We ran DFT-PBEsol on monoclinic Hg6MgZnS6Se2 (#8) and found that its energy of mixing from Hg3ZnS3Se and Hg3MgS3Se in the Pm structure is 0.552 meV/atom.